Computed values

compound & space group & theory & k (film, λ = 633 nm) & refractive index n of the film at 633 nm \\
\hline
gamma-Bi$_{2}$Sn$_{2}$O$_{7}$ & - & r²SCAN with the gap of HSE06, with independent particles & 0.00 & 2.31 \\
As4 Cd3 Ga2 S4 Si2 & P-4 & r²SCAN with the gap of HSE06, with independent particles & 0.00 & 3.04 \\
CaHgTi2O6 & P42212 & r²SCAN with the gap of HSE06, with independent particles & 0.00 & 2.46 \\
O6 Pb2 Sn1 Ti1 & R3 & r²SCAN with the gap of HSE06, with independent particles & 0.00 & 2.49 \\